[Al(NH2OH)(OH)(H2O)4]²⁺(aq), octahedral, singlet, ligand bound by 1 O on N, protonated at amine N; ligand, in any protonation state: hydroxylamine
functional: ωB97M-V/SMD//B3LYP-D4 with no outer waters
Wiberg bond order from Al to the ligand's O on N: 0.47
Wiberg bond order from Al to hydroxide: 0.56
lowest Wiberg bond order from Al to water: 0.33
highest Wiberg bond order from Al to water: 0.34